Calculated properties

amorphous indium gallium zinc oxide with an atomic ratio of In:Ga:Zn = 1:2:1, In atom (with a share of the trapped electrons; neighbours O at 2.08, 2.19, 2.31 and 2.38 Å; nearest metal Ga at 2.71 Å; 3.11 Å from the defect) at an O vacancy holding one H (charge -1; as H on metal; the missing O was bonded to 1 In and 2 Ga; nearest metals Ga at 1.9 Å, In at 2.0 Å, Ga at 2.5 Å, Zn at 2.7 Å and In at 3.1 Å) / HSE06 on r²SCAN geometries (remark: such values missed their lab check, which had only other elements; a learned potential made the glass; metals trap two of the electrons, and in HSE06 such forms are almost never as stable as charge +1; includes a lasting rearrangement of the glass) / quadrupole coupling C_Q of ¹¹⁵In -338 MHz / field-gradient asymmetry η 0.48
an As vacancy with added N near the interface of Al2O3 on As-terminated GaAs(001), 0.7 Å into the GaAs from interface 1, the upper As-terminated (001) face of GaAs against Al2O3 / HSE06 (remark: one site in one model; includes a wider rearrangement of the stack; the defect moves or rebonds away from this site; not checked against measurements) / passivation reaction energy (negative if exothermic) exchanging atoms with N2 molecules (Fermi level at mid-gap of GaAs) -1.62 eV / passivation reaction energy (negative if exothermic) from NH3, releasing 3/2 H2 (Fermi level at mid-gap of GaAs) -0.51 eV
NH$_3$-promoted aqueous-phase hydrolysis of the W-O linkage in the WO$_2$(OH)-OWO$_2$OH cluster representing WO$_3$, hydrolysis reaction, 3 additional explicit waters, etchant concentration 1 mol/L / LC-ωPBE-D3(BJ)/SMD//B3LYP-D4 (remark: this method missed its lab check; the vibrations don't confirm a saddle; the metal has fewer neighbors than in many solids, so may react far more easily than its film; the metal may hold too few waters; ωB97M-V's barriers on metals are below measured ones; forms with a further bridge, which can be much lower, were left out) / Gibbs energy barrier at 25 °C (largest rise from the reactants or any minimum reached first) 44.7 kJ/mol / log10 of the Eyring rate per bond in s⁻¹ (25 °C, 1 mol/L of etchant) 5.0
O vacancy near the interface of HfO2/SiO2 on Si(001) (model 2), a-SiO$_2$, 2.4 Å from interface 3, the 2nd SiO$_2$/HfO$_2$ interface, site with 2 Si neighbours / HSE06 (remark: one site in one model) / net spin moment (charge state 0) 0.00 μB / shortest distance across the vacancy, Si-Si (charge state 0) 2.51 Å
paratellurite (tellurium(IV) oxide), Au substituting for Te / G0W0 from r²SCAN + r²SCAN relaxation energies (remark: spin-orbit coupling matters here, and is left out; less sure for a partly filled d or f shell; the host's gap may be too narrow; not converged with the cell's size; not checked against measurements) / transition level above valence band (+1/-1) 1.11 eV / transition level above valence band (-1/-2) 2.38 eV / transition level above valence band (-2/-3) 2.69 eV
amorphous InGaZnO4 with 6.9 OH per nm², band of the antisymmetric Zn-O stretch of O bonded to Al and two Zn (mixed with the skeletal bend at Al bonded to two Cl and two O; one mode per cell) at the reacting site before the step O-AlCl2* + H2O → O-AlCl(OH)* + HCl (earlier: AlCl3 monomer binds at O-H and loses Cl as HCl), 1.2 nm² cell / r²SCAN+rVV10 (remark: such values missed their lab check in r2SCAN+rVV10; one small patch, and a learned potential made the glass) / harmonic wavenumber 474 cm-1 / harmonic wavenumber with D in place of H 472 cm-1
(0001)-oriented β-Si$_3$N$_4$ with 6.0 NH$_2$ and 6.0 NH surface species per nm², band of the C-C stretch of CH3 bonded to C (mixed with the rock of CH3 bonded to C; bend of CH bonded to two C and Ru; one mode per cell) at the reacting site after the step N-H* + Ru(EtCp)(dmpd) → N-Ru(EtCp)* + Hdmpd (dmpd = 2,4-dimethylpentadienyl), cell area 1.5 nm² / rev-vdW-DF2 (remark: the product may have lower forms) / mean length of the stretching bonds 1.529 Å
amorphous In-Ga-Zn oxide (In:Ga:Zn = 1:4:1), Ga atom (bonded to 4 O; to 5 O without the defect; 2.46 Å from the defect) at interstitial H (charge -1; as a hydroxyl; nearest metals Ga at 2.4 Å, In at 2.4 Å, Ga at 2.5 Å, Zn at 2.6 Å and Ga at 2.7 Å) / HSE06 on r²SCAN geometries (remark: such values missed their lab check; a learned potential made the glass; metals trap two of the electrons, and in HSE06 such forms are almost never as stable as charge +1) / quadrupole coupling C_Q of ⁷¹Ga 16.2 MHz
gaseous SnH2(PMe3), name: dihydrido(trimethylphosphine)tin / G0W0@ωB97X-D3(BJ)//ωB97X-D3(BJ) (remark: not checked against measurements) / binding energy of occupied level 8 (counted from the highest, with levels of like energy grouped) 15.6 eV / binding energy of occupied level 9 (counted from the highest, with levels of like energy grouped) 16.0 eV / binding energy of occupied level 10 (counted from the highest, with levels of like energy grouped) 18.6 eV / binding energy of occupied level 11 (counted from the highest, with levels of like energy grouped) 23.2 eV / binding energy of occupied level 12 (counted from the highest, with levels of like energy grouped) 25.1 eV
third transition state in the aqueous cleavage of the Ge-O bond of Ge(OH)F2-OSiH3 (a cluster model of SiGe's oxide) by HF with H3O⁺, 3 further explicit waters, etchant at 1 mol/L, its parts already together, associative path; at this point: 2 H transfers / ωB97M-V/SMD//B3LYP-D4 / Ge-O Wiberg bond order (bond to the leaving group) 0.48 / intrinsic atomic orbital charge on the central Ge 1.84 e / intrinsic atomic orbital charge on the leaving O -0.84 e
second transition state in the aqueous cleavage of the Hf-N bond of Hf(NH2)3-NHHf(NH2)3 (a cluster model of a nitrogen-rich nitride of Hf) by H2O2 (keeping its O-O bond), 3 further explicit waters, etchant at 1 mol/L, a path on which the metal first binds the new group; at this point: H transfer / ωB97M-V/SMD//B3LYP-D4 / Hf-N Wiberg bond order (bond to the leaving group) 0.41 / intrinsic atomic orbital charge on the central Hf 1.48 e / intrinsic atomic orbital charge on the leaving N -0.94 e
the reaction H2* → 2 H* on Si-terminated PtSi(011) (axes b < a < c) precovered with 15.8 Si per nm², 1.58 nm² cell / optB88-vdW//rev-vdW-DF2 (remark: the same calculation in rev-vdW-DF2 missed its lab check on clean surfaces' barriers; the search may have missed a lower arrangement of the layer; the clean surface was searched harder than the layer) / energy of the transition state less that on the clean surface, both relative to the gas 0.17 eV
gaseous Mo(SiCl3)F4 / ωB97M-V//ωB97X-D3(BJ) / ground-state spin multiplicity 2
complex of one oxygen vacancy and 2 fluorine atoms near the interface of orthorhombic-phase Hf$_{0.5}$Zr$_{0.5}$O$_2$(100) on amorphous Al$_2$O$_3$, 0.0 Å deep in a-Al$_2$O$_3$, measured from interface 1 / HISS (remark: one site in one model; a lower structure may be missing; includes a wider rearrangement of the stack; not checked against measurements) / binding energy (positive if bound) relative to 2 free F atoms (charge +2 before and after) 6.06 eV / binding energy (positive if bound) relative to 2 free F atoms (Fermi level at the VBM of orthorhombic Hf0.5Zr0.5O2) 6.06 eV
SiC in P63mc, Si on C's site at the C core of the basal 30° Shockley partial, 4H polytype, Burgers vector 1/3⟨1-100⟩, line along ⟨11-20⟩, glide plane (0001), core structure: glide set, with its core atoms paired along the line, one defect per 12.3 Å of line / r2SCAN (remark: this method missed its lab check in Si) / binding energy to the dislocation (positive if they attract, charge 0) 2.28 eV / binding energy to the dislocation (positive if they attract, charge +1) 2.77 eV
cyclo[C(CHCH$_2$)CHCHCHCH]* + O* → cyclo[C(CHCH)CHCHCHCH]* + OH* on Rh(100) / r²SCAN+rVV10//rev-vdW-DF2 (remark: not checked against measurements) / reaction energy (each species adsorbed separately) -0.03 eV
adsorbed atomic C on Al/Co-terminated, (110)-oriented CoAl predosed with N to a coverage of 4.4 × 10¹⁴ atoms/cm², surface cell area 0.91 nm² / rev-vdW-DF2 (remark: the program warned about an electronic state) / shortest bond from adsorbate C to surface Co 1.74 Å / shortest bond from adsorbate C to surface Al 2.22 Å
an O vacancy with added F near the interface of monoclinic HfO2(001) on amorphous SiO2, 2.5 Å into the monoclinic HfO2 from interface 1 / HISS (remark: one site in one model; not checked against measurements) / binding energy (positive if bound) relative to a free F atom (charge +1 before and after) 6.88 eV / binding energy (positive if bound) relative to a free F atom (Fermi level at the VBM of monoclinic HfO2) 2.69 eV / binding energy (positive if bound) relative to a free F atom (Fermi level at mid-gap of monoclinic HfO2) 5.95 eV / binding energy (positive if bound) relative to a free F atom (Fermi level at the CBM of monoclinic HfO2) 3.53 eV
amorphous In-Ga-Zn oxide (In:Ga:Zn = 2:1:2), O atom (bonded to 1 In and 2 Zn; to 1 In and 3 Zn without the defect; 3.13 Å from the defect) at an O vacancy (charge 0; the missing O was bonded to 1 Ga and 3 Zn; nearest metals Zn at 1.2 Å, Ga at 1.9 Å, Zn at 2.3 Å, Zn at 2.6 Å and Zn at 3.6 Å) / r2SCAN (remark: not checked against measurements; a learned potential made the glass; with the core hole its sign may differ) / initial-state O 1s binding-energy shift (relative to its element's mean in the defect-free film) 0.15 eV / initial-state O 1s binding-energy shift (relative to the same atom without the defect) -0.02 eV
O occupying interstitial sites beneath the TiN(100) surface, least strongly bound atom of the O adlayer (5.6 nm⁻², 4 per cell), lowest-energy site at a depth of up to 2.15 Å, other adatoms remaining on the surface / RPBE on rescaled rev-vdW-DF2 geometries (remark: the same calculation in rev-vdW-DF2 missed its lab check on pure metals; a host atom moved far off its site; reference state: metastable, as a structure with a displaced host atom lies lower) / energy relative to O on the surface 2.57 eV
Au-doped Σ7 (321)[$\bar{1}$11] symmetric tilt grain boundary in bcc Mo, areal solute density 1/0.93 nm⁻² / RPBE (remark: the same calculation in r2SCAN missed its lab check) / segregation energy from a substitutional site in bulk Mo (negative if bound) (most stable site) -0.94 eV
diamond(111), with one H on each top C atom, after replacing 9.1 H per nm² by F, reaction H(surface) + HF(g) → F(surface) + H2(g), 0.88 nm² surface cell / HSE06//r²SCAN+rVV10 (remark: r2SCAN+rVV10 missed its lab check on metals) / mean reaction energy (from zero up to this coverage) 1.03 eV / mean reaction energy (from 4.6 per nm² up to this coverage) 1.19 eV
SiC (polytype 3C, space group F-43m, dopant O, Si-site dopant occupancy 3.12%, concentration 1.5×10²¹ cm⁻³), ordered neutral dopants, lattice constants fixed at pristine r2SCAN values, dopant site symmetry mm2, SOC neglected / r2SCAN (remark: not checked against measurements) / magnetic moment per dopant 2 μB / magnetic moment on O 0.13 μB / magnetic moment on O's neighbors 0.80 μB
monoclinic zirconium oxide in P2$_1$/c, Os$_\text{Zr}$ center, charge +2, spin 1, about C1 symmetry, nucleus: Os with 7 O at 1.88 to 2.10 Å, part of the defect and with the most spin / HSE06 (remark: transition-metal guests' couplings missed their lab check; the orbital term is left out, and may be large; the isotropic part lacks core polarization; in a test radical the isotropic part was over 25% off the all-electron value) / axial ¹⁸⁹Os hyperfine coupling b (A∥ = a + 2b) 23.2 MHz